| crystal | space group | case | method | remark | result |
|---|---|---|---|---|---|
| CuAu-ordered InCuS2 | - | Fe-on-In substitution, sublattice concentration 1/8 | r2SCAN meta-GGA | - | total spin magnetic moment of the cell 5 μB; largest local magnetic moment (spin contribution) 3.612 μB |
| GaHgTeI | P3m1, trigonal | ultrathin sheet, thickness of 2 layers | HSEsol | doubtful | ionization potential 5.36 eV |
| Ti | C2/m, monoclinic | substitutional Sc atom (site 1 of 2), sublattice concentration 1/36 | r²SCAN+SOC | - | DOS near EF (about ±0.4 eV) 1.272 states/eV per atom |
| Ti2PbCaO6 | Amm2, orthorhombic | neutral Ti antisite on the Ca site, 40-atom supercell | DFT (PBEsol) | doubtful: the moment doesn't fit the electron count, so bands are partly filled on this k-mesh | calculated largest gap near EF 2.294 eV; calculated occupied-unoccupied gap 0.000 eV |